Simulation summary

r2SCAN gives an O atom (bonded to 2 Ga and 1 Zn; 3.91 Å from the defect) at an O vacancy holding two H (charge 0; as two H on metals; the missing O was bonded to 3 Ga; nearest metals Ga at 1.7 Å, Ga at 1.9 Å, Ga at 2.3 Å, Ga at 3.3 Å and Ga at 3.4 Å) in amorphous Ga-Zn-O with Ga:Zn = 5:1 (remark: not checked against measurements; a learned potential made the glass; with the core hole its sign may differ) an O 1s binding energy shift in the initial-state approximation, relative to the O mean in the pristine film of -0.04 eV and an initial-state O 1s core-level shift (CLS) from the same atom's binding energy in the pristine structure of 0.02 eV.